Si3N4(0001) (β phase, NH2: 6.0 nm⁻², NH: 6.0 nm⁻²), C atom (in a molecule with no bond to the surface; bonded to 3 H and N; one of 8 alike) of intact adsorbed Hf(NMe2)4, coverage 0.67 per nm² by r²SCAN on r²SCAN+rVV10 geometries => Bader charge on C in the ground state 0.44 e, Bader charge of C with the core hole (hole charge included) -0.71 e, screening electrons gained by the adsorbate with the core hole (Bader count, which overstates charge transfer) 0.05, CLS_max − CLS_min for C 1s over like atoms (initial state) 0.48 eV
OH-terminated α-cristobalite SiO2(101) bearing 4.9 single Si–OH groups per square nanometer, C atom (in C9H21O3Ti; bonded to H, O and 2 C; one of 3 alike) of the adsorbed product of the step O-SiMe3* + Ti(OiPr)4 → O-Ti(OiPr)3* + SiMe3(OiPr) (earlier: SiMe3(NMe2) binds at O-H and loses NMe2 as HNMe2), coverage 0.61 per nm² by r²SCAN on r²SCAN+rVV10 geometries (remark: the product may have lower forms) => Bader charge on C in the ground state 0.52 e, Bader charge of C with the core hole (hole charge included) -0.55 e, screening electrons gained by the adsorbate with the core hole (Bader count, which overstates charge transfer) 0.10, CLS_max − CLS_min for C 1s over like atoms (initial state) 0.06 eV
hydroxylated wurtzite ZnO(10-10) (OH_t 3.0 nm⁻², OH_br 3.0 nm⁻², H2O 3.0 nm⁻²), C atom (in C2H5Zn; bonded to 2 H, C and Zn) of the adsorbed product of the step O-H* + ZnEt2 → O-ZnEt* + C2H6, coverage 0.75 per nm² by r²SCAN on r²SCAN+rVV10 geometries (remark: the product may have lower forms) => Bader charge on C in the ground state -0.20 e, Bader charge of C with the core hole (hole charge included) -1.13 e, screening electrons gained by the adsorbate with the core hole (Bader count, which overstates charge transfer) 0.19
bare Ge(100), with buckled dimers (p(2×2)), C atom (in CH3Al; bonded to 3 H and Al) of the adsorbed product of the step AlMe2* → AlMe* + Me* (earlier: AlMe3 monomer dissociates at its bond to Me), coverage 0.78 per nm² by r²SCAN on r²SCAN+rVV10 geometries (remark: the product may have lower forms) => Bader charge on C in the ground state -0.73 e, Bader charge of C with the core hole (hole charge included) -1.43 e, screening electrons gained by the adsorbate with the core hole (Bader count, which overstates charge transfer) 0.39
4H-SiC (11-20), clean, C atom (bonded to O and 2 C, and to C of the surface; one of 2 alike) of intact adsorbed acetylacetone (enol), coverage 0.93 per nm² by r²SCAN on r²SCAN+rVV10 geometries (remark: at best metastable, as a reacted form is lower) => Bader charge on C in the ground state 0.54 e, Bader charge of C with the core hole (hole charge included) -0.44 e, screening electrons gained by the adsorbate with the core hole (Bader count, which overstates charge transfer) 0.71, CLS_max − CLS_min for C 1s over like atoms (initial state) 0.06 eV
(-111)-oriented monoclinic HfO2 after surface hydroxylation (2.3 × 10¹⁴ terminal and 2.3 × 10¹⁴ bridging OH groups/cm²), C atom (in C6H17HfN3; bonded to 2 H, N and Hf) of the adsorbed product of the step O-Hf(NMe2)3* + O → O-Hf(NMe2)2(NMeCH2)* + OH (earlier: Hf(NMe2)4 binds at O-H and loses NMe2 as HNMe2), coverage 0.76 per nm² by r²SCAN on r²SCAN+rVV10 geometries (remark: the product may have lower forms; less sure, as electrons probably drifted into a level that the hole pulls down) => Bader charge of C with the core hole (hole charge included) -0.75 e, C atomic spin moment (core-hole state) 0.20 Bohr magnetons, screening electrons gained by the adsorbate with the core hole (Bader count, which overstates charge transfer) 0.22
Si(100)-(2×1):H with H–Si–Si–H dimers, C atom (in C5H12CuNO; bonded to 3 H and C) of the adsorbed product of the step Si-H* + Cu(dmap)2 → Si-Cu(dmap)* + Hdmap (dmap = 1-dimethylamino-2-propoxo), coverage 0.85 per nm² by r²SCAN on r²SCAN+rVV10 geometries (remark: the product may have lower forms) => Bader charge on C in the ground state -0.03 e, Bader charge of C with the core hole (hole charge included) -1.13 e, screening electrons gained by the adsorbate with the core hole (Bader count, which overstates charge transfer) 0.20
clean (-111) face of ZrO2 in the monoclinic phase, C atom (bonded to N and 2 C; one of 2 alike) of intact adsorbed benzotriazole, coverage 0.75 per nm² by r²SCAN on r²SCAN+rVV10 geometries => Bader charge on C in the ground state 0.39 e, Bader charge of C with the core hole (hole charge included) -0.81 e, screening electrons gained by the adsorbate with the core hole (Bader count, which overstates charge transfer) 0.15, CLS_max − CLS_min for C 1s over like atoms (initial state) 0.34 eV
W(110) (clean surface), C atom (bonded to 2 H, C and Al, and to W of the surface; C-C 1.53 Å, C-Al 1.99 Å, C-surface W 2.77 Å; one of 2 alike) of intact adsorbed AlEt3, coverage 0.88 per nm² by r²SCAN on r²SCAN+rVV10 geometries (remark: at best metastable, as a reacted form is lower) => Bader charge on C in the ground state -0.68 e, Bader charge of C with the core hole (hole charge included) -1.33 e, screening electrons gained by the adsorbate with the core hole (Bader count, which overstates charge transfer) 0.59, CLS_max − CLS_min for C 1s over like atoms (initial state) 0.12 eV
Ru(0001) (clean surface), C atom (bonded to O and 2 C; one of 3 alike) of intact adsorbed Ru(acac)3, coverage 0.63 per nm² by r²SCAN on r²SCAN+rVV10 geometries (remark: partly dissociated, with a bond stretched by over 18%) => Bader charge on C in the ground state 0.72 e, Bader charge of C with the core hole (hole charge included) -0.46 e, screening electrons gained by the adsorbate with the core hole (Bader count, which overstates charge transfer) 0.93, CLS_max − CLS_min for C 1s over like atoms (initial state) 0.17 eV
AlN(0001) slab with three F adatoms per four first-layer Al atoms, C atom (bonded to 2 H, C and Zn, and to Al of the surface; C-C 1.57 Å, C-Zn 1.96 Å, C-surface Al 2.20 Å) of intact adsorbed ZnEt2, coverage 1.00 per nm² by r²SCAN on r²SCAN+rVV10 geometries (remark: the slab has an unscreened polarization field; at best metastable, as a reacted form is lower; a bond of the surface opens) => Bader charge on C in the ground state -0.73 e, Bader charge of C with the core hole (hole charge included) -1.38 e, screening electrons gained by the adsorbate with the core hole (Bader count, which overstates charge transfer) 0.20
bare a-Al2O3 surface, C atom (in CH3O; bonded to 3 H and O) of reacted MeOH (split into CH3O (on Al) and H (on O)), coverage 0.90 per nm² by r²SCAN on r²SCAN+rVV10 geometries (remark: one small patch, and a learned potential made the glass; other products may be lower) => Bader charge on C in the ground state 0.45 e, Bader charge of C with the core hole (hole charge included) -0.57 e, screening electrons gained by the adsorbate with the core hole (Bader count, which overstates charge transfer) 0.10
bare cubic TaN(100), distorted, C atom (bonded to H, C and 2 Co) of intact adsorbed dicobalt hexacarbonyl tert-butylacetylene, coverage 0.65 per nm² by r²SCAN on r²SCAN+rVV10 geometries (remark: the thin slab distorts; the surface is metastable, as it has a lower form; a lower magnetic state wasn't used; partly dissociated, with a bond stretched by over 18%) => Bader charge on C in the ground state -0.30 e, Bader charge of C with the core hole (hole charge included) -1.25 e, screening electrons gained by the adsorbate with the core hole (Bader count, which overstates charge transfer) 0.81
GaN(0001) with H2O adsorbed on a quarter of the first-layer Ga atoms and OH on all the others, C atom (in C2H6In; bonded to 3 H and In; one of 2 alike) of the adsorbed product of the step O-H* + InMe3 → O-InMe2* + CH4, coverage 0.95 per nm² by r²SCAN on r²SCAN+rVV10 geometries (remark: the slab has an unscreened polarization field; the surface is metastable, as it has a lower form; the product may have lower forms) => Bader charge on C in the ground state -0.38 e, Bader charge of C with the core hole (hole charge included) -1.20 e, screening electrons gained by the adsorbate with the core hole (Bader count, which overstates charge transfer) 0.13
orthorhombic NiSi (Pnma, No. 62), carbon in an interstitial position, most stable site, C next to 3 Si and 3 Ni by r2SCAN => C Bader charge -2.00 e, Bader atomic volume of carbon 11.1 Å^3
O(2×1)/Mo(110) with threefold-hollow adsorption at θ_O = 0.5, C atom (in C6H14N; bonded to 3 H and C; one of 4 alike) of the adsorbed product of the step SiH3(NiPr2) → SiH3* + NiPr2*, coverage 0.89 per nm² by r²SCAN on r²SCAN+rVV10 geometries (remark: the product may have lower forms) => Bader charge on C in the ground state -0.05 e, Bader charge of C with the core hole (hole charge included) -1.09 e, screening electrons gained by the adsorbate with the core hole (Bader count, which overstates charge transfer) 0.40, CLS_max − CLS_min for C 1s over like atoms (initial state) 0.14 eV